We ran DFT (r2SCAN) on MoAl$_{5}$ (space group P321, trigonal) and found that its bulk modulus K is 133 GPa.
When Mg2InTaO6 (space group R3) is calculated with DFT (r2SCAN), the calculated SOC-corrected minimum direct gap is 4.52 eV.
We ran r2SCAN+rVV10 on Sr3Au4Bi2 (space group C2/m) and found that its bismuth electric field gradient (V$_{zz}$) is -51.5 ×10²¹ V/m², its η of the EFG at Bi is 0.22, its magnitude of the Bi quadrupole coupling constant is 526 MHz and its highest nuclear quadrupole resonance frequency of bismuth is 87.3 MHz.
We ran r2SCAN+U on Mg$_{4}$Mo$_{2}$O$_{9}$ (space group C2/c, monoclinic) and found that its T$_{Curie}$ is 18 K, its T$_{MFA}$ is 36 K, its θ$_{CW}$ is 36 K, its spin-wave bandwidth is 34 meV, its D$_{sw}$ is 36 meV Å² and its exchange stiffness A is 0.18 pJ/m.
When ZrNiIr (space group P6$_{3}$/mmc, hexagonal) is calculated with DFT (r2SCAN), the optical absorption per unit volume of a small spherical particle in water between 400 and 700 nm is 11 μm²/μm³ and the optical absorption per unit volume of a small spherical particle in water between 700 and 1350 nm is 5.1 μm²/μm³.
When Hf$_{2}$Mn$_{3}$Si (space group P6$_{3}$/mmc, hexagonal) is calculated with DFT (r2SCAN), the magnetization is 0.19 T and the Fermi-level spin polarization is 2 %.
When Fr2FeS2 (space group Ibam) is calculated with r2SCAN+SOC, the MAE density is 0.020 MJ/m³, the magneto-crystalline anisotropy energy E$_{MCA}$ is 0.020 meV per magnetic atom and the spin magnetization is 0.29 T.
We ran r2SCAN+rVV10 on Y$_{8}$BTe$_{4}$S$_{3}$ (space group R-3m, rhombohedral) and found that its optical dielectric constant (real part, 633 nm) is 1.1 and its imaginary part of the dielectric function at 633 nm is 9.6.
We ran DFT (r2SCAN) on rruffite (Ca$_{2}$Cu(AsO$_{4}$)$_{2}$·2H$_{2}$O) and found that its magnetization M is 0.05 μB/atom.
We ran r2SCAN+rVV10 on C16H11ClN2O4 (space group P-1) and found that its effective mass of electrons is 45.00 m₀.
When RbCoTaS$_{3}$ (space group P2$_{1}$/m, monoclinic) is calculated with DFT (r2SCAN), the magnetization is 0.11 T and the Fermi-level spin polarization is -26 %.
We ran DFT (r2SCAN) on CuAsOSe (space group P2$_{1}$, monoclinic) and found that its m$_{e}$* (20° from a*) is 0.88 m₀, its effective mass of electrons along the crystallographic b axis is 1.2 m₀ and its electron m* at 20° relative to the c axis is 1.4 m₀.
When CuAuSi (space group F-43m, cubic) is calculated with DFT (r2SCAN), the reflectance at 450 nm is 29 %, the reflectance at 550 nm is 88 %, the reflectance at 633 nm is 93 % and the reflectance at 650 nm is 94 %.
When VP2O7 (space group P21/c) is calculated with hybrid DFT (HSE06), the maximum absolute site-projected moment within V spheres is 0.79 Bohr magnetons.
We ran DFT (r2SCAN) on Er3Cu3Sb4 (space group I-43d) and found that its C$_{11}$ is 162 GPa, its C$_{12}$ is 47.5 GPa and its C$_{44}$ is 55.5 GPa.
When Gd$_{2}$ZnO$_{4}$ (space group C2/m, monoclinic) is calculated with DFT (r2SCAN), the O 2p PDOS per atom integrated over occupied states is 5.0 and the mean energy of the filled oxygen 2p states measured from the valence band edge is -1.79 eV.